First-principles data

## Ru6Pd5Ni (Immm)
PET-OMat-S (machine-learned potential) results
remark: without LO-TO splitting
highest optical phonon frequency at Γ: 216 cm^-1

## Al3Mo4 (Fmmm, No. 69)
PBEsol results
remark: without LO-TO splitting
highest optical phonon frequency at Γ: 364 cm^-1

## GeSi5 (P-3m1, No. 164), +1% uniaxial strain along [0001]
Tersoff (force field) results
remark: without LO-TO splitting
highest optical phonon frequency at Γ: 524 cm^-1

## Cu7Pb (Fm-3m, No. 225)
PBEsol results
remark: without LO-TO splitting
highest optical phonon frequency at Γ: 245 cm^-1

## Ni5Ti (F-43m, No. 216)
SevenNet-l3i5 (machine-learned potential) results
remark: without LO-TO splitting
highest optical phonon frequency at Γ: 406 cm^-1

## Ga2MgN4Sn (Pmm2, No. 25)
PET-OMAD-S (machine-learned potential) results
remark: without LO-TO splitting
highest optical phonon frequency at Γ: 674 cm^-1

## Se2SnTe2V (P2/m, No. 10)
r²SCAN+D3(BJ) results
remark: not the ground state; doubtful: it relaxed to a cell whose proportions differ from the given one's by over 8%; without LO-TO splitting
highest optical phonon frequency at Γ: 267 cm^-1

## Ag2ZnBr2I2 (P1)
GFN1-xTB (tight binding) results
remark: without LO-TO splitting
highest optical phonon frequency at Γ: 177 cm^-1

## Ag6CdIn (P4/mmm, No. 123)
WC results
remark: without LO-TO splitting
highest optical phonon frequency at Γ: 174 cm^-1

## CdBe3S3Te (R3m)
PBEsol results
remark: without LO-TO splitting
highest optical phonon frequency at Γ: 571 cm^-1

## Au3Ga2Sr (P6/mmm, No. 191)
AM05 results
remark: without LO-TO splitting
highest optical phonon frequency at Γ: 216 cm^-1

## monoclinic CdO3Si
r²SCAN results
remark: without LO-TO splitting
highest optical phonon frequency at Γ: 1127 cm^-1